DFT results

In2 Se1 (space group I4$_1$/amd, no. 141)
functional: r²SCAN+rVV10
In 5s contribution to N(E$_F$) in states per eV per In atom: 0.073
In 5p contribution to N(E$_F$) in states per eV per In atom: 0.14
Se 4p contribution to N(E$_F$) in states per eV per Se atom: 0.23

Ag2 Ce1 Ge2 (space group I4/mmm, no. 139)
functional: r2SCAN
Ce 5d contribution to N(E$_F$) in states per eV per Ce atom: 0.40
Ce 4f contribution to N(E$_F$) in states per eV per Ce atom: 0.37
Ag 4d contribution to N(E$_F$) in states per eV per Ag atom: 0.042
Ge 4s contribution to N(E$_F$) in states per eV per Ge atom: 0.018
Ge 4p contribution to N(E$_F$) in states per eV per Ge atom: 0.21